First-principles data

one-shot HSE06 on r2SCAN+rVV10 orbitals and geometries run on free-standing (100) slab of monoclinic (P21/c) HfO2 with 8 cation layers, bare (remark: not checked against measurements) finished: surface formation energy (mean of both faces) = 1.82 J/m^2, energy with respect to the bulk monoclinic (P21/c) phase = 387.4 meV per cation
r2SCAN meta-GGA run on amorphous In-Ga-Zn oxide (In:Ga:Zn = 1:1:4), Ga atom (neighbours O at 1.83, 1.83 and 1.87 Å; nearest metal Zn at 2.88 Å; 1.66 Å from the defect) with the most spin in its sphere at an O vacancy (charge +1; the missing O was bonded to 1 Ga and 2 Zn; nearest metals Ga at 1.7 Å, Zn at 1.9 Å, Zn at 2.8 Å, Ga at 3.3 Å and Zn at 3.4 Å) (remark: not checked against measurements; a learned potential made the glass; this method's Ga and In couplings were 30 to 70% too small in two measured radicals; the isotropic part lacks core polarization; this form is never the stable one in HSE06) finished: isotropic average Tr(A)/3 of the ⁶⁹Ga hyperfine tensor = 1257 MHz, ⁶⁹Ga principal HFCC (smallest in magnitude) = 1193 MHz, intermediate-magnitude ⁶⁹Ga A-tensor principal component = 1195 MHz, principal ⁶⁹Ga HFCC (largest in magnitude) = 1384 MHz
ωB97M-V//ωB97X-D3(BJ) run on the gas-phase dissociation CBrI3 → CBrI2 + I (remark: not checked against measurements) finished: bond strength (BDE, 0 K) = 1.56 eV
rev-vdW-DF2 run on Si2H6(ads) → 2 SiH3(ads) on Mo(110) with 7.1 preadsorbed F atoms per nm², 1.12 nm² cell (remark: this method missed its lab check on clean surfaces' barriers; the layer rearranges into a higher form than its reference, and a lower one may exist; an adsorbate has partly split; an adsorbed state may be short-lived; it may split as it lands; further bonds break past the saddle) finished: transition-state energy relative to the adsorbed reactant = 0.25 eV